Computed values

Calculations on a neutral missing Ge atom (V(Ge)) in monoclinic ordered TiSi0.75Ge0.25 (No. 10) (32-atom cell, from the pure elements) with HSE06 hybrid DFT (remark: doubtful: it includes the strain energy of another functional's geometry) yield an E_form of 2.2 eV.
With PBE0, we obtain for orthorhombic Mg5ZnGeO8 (No. 71) (remark: doubtful: it includes the strain energy of another functional's geometry) an enthalpy of mixing ΔH_mix from the Fm-3m end members Mg6GeO8 and Zn6GeO8 of -1.148 meV per atom.